Simulation summary

With LDA (VWN), we obtain for a two-dimensional (2D) nanosheet of S2W (+1.5% equibiaxial in-plane strain) a theoretical electronic band gap of 1.40 eV. With GW (G₀W₀@PBE), we obtain for trigonal CdMgO3Zn (space group P3m1) (under uniaxial strain of +4.5% in the [0001] direction) a theoretical electronic band gap of 0.95 eV. Calculations on Ti3ZrO8 (space group Pm) with DFT (r2SCAN) yield a theoretical electronic band gap of 3.36 eV. Calculations on YGaN2 (space group Pmc21) with DFT (PBEsol) yield a theoretical electronic band gap of 1.19 eV.